Calculations on Mo growth on the Mo(110) surface by thermal ALD with HMoCp(CO)3/HI/H₂ cycles (doses: 10 Pa for 2 s then 100 Pa for 10 s then 100 Pa for 10 s, with 5 s purges) with a mean-field microkinetic model on optB88-vdW//rev-vdW-DF2 (worse than guessing on published processes) (remark: this model missed its lab check; the model has no sink for the precursor's carbon, so any that stays limits growth; no growth of Mo, with solid C favoured; that may be false, as this functional puts deposition too far uphill) yield a net per-cycle Mo growth at 300 °C of 0.00 atoms/nm² and a net per-cycle Mo growth at 400 °C of 0.0077 atoms/nm².